Computed values

| crystal | symmetry | method | result |
|---|---|---|---|
| PuIr2 | Fd-3m | LDA | average DOS within approximately ±0.4 eV of the Fermi level 2.169 states/eV per atom; spin polarization near E_F 70.76 %; maximum atom-resolved spin moment 4.697 Bohr magnetons |
| cubic LaRh4Hg | F-43m | r2SCAN | average DOS within approximately ±0.4 eV of the Fermi level 1.224 states/eV per atom |